When N$_\text{i}$ diffusion in Pt (platinum) (Fm$\bar{3}$m) is calculated with RPBE on rescaled r2SCAN geometries (remark: the same calculation in r2SCAN missed its lab check on diffusivities; run without spin, though r2SCAN would give the crystal moments), the classical energy barrier to three-dimensional migration (no ZPE) is 1.60 eV and the activation energy for three-dimensional migration including r2SCAN zero-point energy is 1.56 eV.
We ran r2SCAN+rVV10 on rescaled r2SCAN geometries on O$_\text{i}$ diffusion in AuAl$_{2}$ (purple gold) (Fm$\bar{3}$m) (remark: not checked against measurements) and found that its classical energy barrier to three-dimensional migration (no ZPE) is 0.27 eV and its activation energy for three-dimensional migration including r2SCAN zero-point energy is 0.25 eV.
When I$_\text{i}$ diffusion in W (wolfram) (Im$\bar{3}$m) is calculated with PBEsol on rescaled r2SCAN geometries (remark: not checked against measurements; the small cell strains the interstitial, raising its energy; the small cell strains the saddle, raising its energy), the classical energy barrier to three-dimensional migration (no ZPE) is 0.41 eV and the activation energy for three-dimensional migration including r2SCAN zero-point energy is 0.40 eV.
When Cl$_\text{i}$ diffusion in Cu (copper) (Fm$\bar{3}$m) is calculated with r2SCAN+rVV10 on rescaled r2SCAN geometries (remark: not checked against measurements; the small cell strains the interstitial, raising its energy; the small cell strains the saddle, raising its energy), the classical energy barrier to three-dimensional migration (no ZPE) is 0.34 eV and the activation energy for three-dimensional migration including r2SCAN zero-point energy is 0.33 eV.
We ran RPBE on rescaled r2SCAN geometries on C migration by the interstitial mechanism in Al3Sc (Pm-3m) (remark: not checked against measurements) and found that its classical energy barrier to three-dimensional migration (no ZPE) is 1.76 eV and its activation energy for three-dimensional migration including r2SCAN zero-point energy is 1.73 eV.